DFT results

formula & symmetry & theory & result \\
\hline
hexagonal Sr$_6$AlSb$_2$ & P$\bar{6}$2m & r2SCAN+rVV10 & aluminum 3p occupation number per atom 3.7; aluminum 3p band centre (filled states only, Fermi level at zero) -1.04 eV; antimony 5s occupation number per atom 1.8; antimony 5s band centre (filled states only, Fermi level at zero) -9.33 eV; antimony 5p occupation number per atom 4.9; antimony 5p band centre (filled states only, Fermi level at zero) -2.54 eV \\
tetragonal BaLaScO$_4$ & I4mm & DFT (r2SCAN) & atomic volume 15.3 A^3/atom \\
triclinic C$_{28}$H$_{24}$N$_6$NiO$_4$S$_4$ & P$\bar{1}$ & r2SCAN+rVV10 & mean Bader atomic volume of nitrogen 19.2 Å^3; mean Bader atomic volume of hydrogen 5.1 Å^3; mean Bader atomic volume of nickel 13.9 Å^3; mean Bader atomic volume of carbon 10.0 Å^3; mean Bader atomic volume of oxygen 17.4 Å^3; mean Bader atomic volume of sulfur 26.6 Å^3 \\
rhombohedral Rb$_2$Mg$_3$CdF$_{12}$ & R$\bar{3}$m & DFT (r2SCAN) & mean Bader atomic volume of rubidium 29.6 Å^3; mean Bader atomic volume of magnesium 4.3 Å^3; mean Bader atomic volume of cadmium 12.2 Å^3; mean Bader atomic volume of fluorine 15.9 Å^3 \\
hexagonal PuNiAs & P6$_3$/mmc & DFT (r2SCAN) & maximum ρλ over the transport axes 58.2 ×10⁻¹⁶ Ω m²; transport spin polarization P$_t$ 46 % \\
Tl2NiBr5 & I4mm & r2SCAN+U+rVV10 & in-plane electron effective mass m*$_{ab}$ 0.47 m_0; electron effective mass along [001] 18 m_0 \\
CaVO2(PO4) & P21/c & hybrid DFT (HSE06) & computed band gap 3.94 eV \\
C10H8Cl2CuN2 & C2/c & r2SCAN+rVV10 & m*$_{DOS}$ (electrons) 9.4 m_0; effective density of states in the conduction band at 300 K 7.2e+20 cm⁻³; energy distance to the next-lowest conduction band with the same spin orientation 0.00 eV; energy separation to the opposite-spin conduction band minimum 0.42 eV; hole mass 4.7 m_0; hole density-of-states effective mass 3.5 m_0 \\
orthorhombic Au$_3$Ge$_2$ & Cmcm & DFT (r2SCAN) & N(E$_F$) including spin-orbit coupling 0.36 per eV per atom \\
monoclinic RbEr(SeO$_3$)Cl$_2$ & P2$_1$/c & DFT (r2SCAN) & compression modulus 30 GPa \\
trigonal SrCd$_2$Sb$_2$ & P$\bar{3}$m1 & hybrid DFT (HSE06) & computed smallest direct gap 0.68 eV; computed band gap with SOC 0.40 eV; computed min. direct gap (incl. SOC) 0.44 eV \\
tetragonal LaBi$_2$O$_4$Br & P4/mmm & DFT (r2SCAN) & m*$_{DOS}$ (electrons) 0.31 m_0; effective density of states in the conduction band at 300 K 4.3e+18 cm⁻³; energy offset of the second conduction band from the first 1.96 eV; hole mass 1.1 m_0; hole density-of-states effective mass 1.9 m_0; effective density of states at the valence band edge at 300 K 6.5e+19 cm⁻³ \\
monoclinic Zn$_2$TiF$_8$ & C2/m & DFT (r2SCAN) & electric field gradient (EFG) V$_{zz}$ at zinc nuclei -3.47 ×10²¹ V/m²; EFG asymmetry parameter η at the Zn site 0.57; Zn quadrupolar coupling magnitude 10.2 MHz; max. NQR freq. (Zn) 2.90 MHz; electric field gradient (EFG) V$_{zz}$ at titanium nuclei 2.97 ×10²¹ V/m²; EFG asymmetry parameter η at the Ti site 0.03 \\
NaSn2 & C2/m & r2SCAN shifted to the HSE06 gap & refractive index n$_b$ at 589 nm 3.39; real part of the refractive index at 589 nm with the electric field 5° off the a axis 4.60; principal refractive index at 589 nm (axis nearly normal to the ab plane) 4.27 \\
orthorhombic SrSn$_2$Se$_4$ & Pnma & hybrid DFT (HSE06) & computed band gap 1.41 eV \\
orthorhombic Sc$_3$Zr$_5$ & Pmm2 & DFT (r2SCAN) & mean Bader atomic volume of scandium 17.7 Å^3; mean Bader atomic volume of zirconium 27.6 Å^3 \\